DFT results

Formula  Space group  Method  Remark  Result
SrZrV2O8  P-3m1  r2SCAN meta-GGA  has imaginary modes  maximum imaginary frequency in the phonon spectrum (given as negative) -68 cm^-1; max. phonon frequency 1010 cm^-1; ω_LO,max at Γ 1010 cm^-1
tetragonal dichromium boride  -  r2SCAN meta-GGA  has imaginary modes  maximum imaginary frequency in the phonon spectrum (given as negative) -58 cm^-1; max. phonon frequency 671 cm^-1
CsHg(NO3)Cl2  P63/mmc  r2SCAN meta-GGA  has imaginary modes  maximum imaginary frequency in the phonon spectrum (given as negative) -11 cm^-1; max. phonon frequency 1383 cm^-1; ω_LO,max at Γ 1383 cm^-1
Ca2MgRhO6  C2/m  r2SCAN meta-GGA  has imaginary modes  maximum imaginary frequency in the phonon spectrum (given as negative) -119 cm^-1